Calculated properties

compound  symmetry  case  theory  remark  cell volume per atom [A^3/atom]
In5AlAs6  Pm  -  PET-MAD-S 1.6 (machine-learned potential)  -  27
Ga5AlSb4As2  Cm, monoclinic  -  DFT-r2SCAN  -  27
Co5Al6  Immm, orthorhombic  -  HSE12s  -  12
PtTiMoS6  P3m1, trigonal  -  r²SCAN+rVV10  -  19
GeHfO3  P4mm, tetragonal  -  DFT-HSE06  doubtful: two programs disagree under PBEsol  14
Ga7P4Sb3  R3m, rhombohedral  -1.5% biaxial strain parallel to (11-20)  PET-OMat-S (machine-learned potential)  -  24
Ti2Ni2SiGe  P21/m  at 12 GPa  DFT-r2SCAN  -  13
Ti2Co2Cu2InAl  P-4m2  -  DFT-PBEsol  -  13